First-principles data

Compound; Space group; Functional; RPA energy of formation ΔEf [eV atom⁻¹]; RPA cohesive energy [eV atom⁻¹]; experimental value
wurtzite BeO; P63mc; the RPA on formation and cohesion (on PBEsol's orbitals); -3.02; 5.82; formation enthalpy -143.1 kcal/mol (298 K), cohesive energy 1183.1 kJ/mol (298.15 K, enthalpy of atomisation at 298 K)